Simulation summary

## ordered K0.5Na4.5InO4 [No. 62], (110) surface
r²SCAN results
remark: may be polar
E_surf: 0.85 J/m²

## YB2C2 [No. 140], (114) surface
r²SCAN results
E_surf: 1.83 J/m²

## Zr2Co2SnTe [No. 26], (001) surface
r2SCAN+rVV10 results
E_surf: 1.59 J/m²

## Mg2ScAsSe2 [No. 156], (01-11) surface
r2SCAN+rVV10 results
E_surf: 0.85 J/m²

## RuB [No. 109], (001) surface
r²SCAN results
E_surf: 2.32 J/m²

## BeGaBO4 [R3], (01-12) surface
r²SCAN results
remark: may be polar
E_surf: 1.49 J/m²

## ordered W0.5Mo0.5S2 [No. 187], (10-14) surface
r2SCAN+rVV10 results
remark: may be polar
E_surf: 1.37 J/m²

## CdIn2SnP4 [No. 121], (103) surface
r2SCAN+rVV10 results
E_surf: 0.87 J/m²

## NaSr6Mg23 [No. 225], (111) surface
r²SCAN results
E_surf: 0.62 J/m²

## SO2Cl2 [No. 43], (131) surface
r2SCAN+rVV10 results
E_surf: 0.13 J/m²

## MgBe2O3 [No. 36], (010) surface
r²SCAN results
E_surf: 1.38 J/m²

## Ba2SrCa2Ge2N6 [No. 15], (110) surface
r²SCAN results
E_surf: 0.83 J/m²